DFT results

r²SCAN gives a neutral Ir interstitial in Mg3Y3IrPt2 (space group P31m) (27-atom cell) a density of states within about 0.4 eV of the Fermi level of 0.566 states/eV per atom.
r²SCAN gives SrCaRhAgN (space group Pmmm) a transverse speed of sound in a polycrystal of 2.581 km/s and an elastic Debye temperature of 311.9 K.
r2SCAN+rVV10 gives CrAlSe3 (space group Cmc21) an electron effective mass of 0.75 electron masses.
HSE06 predicts that V substituting for Mo (site 2 of 2) in Ca3MoO6 (space group R-3) (1 in 4) has a calculated widest gap near the Fermi level of 2.806 eV, a calculated gap between filled and empty levels of 0.920 eV, a net spin moment of the cell of 1 μB and a largest spin moment on one atom of 0.177 μB.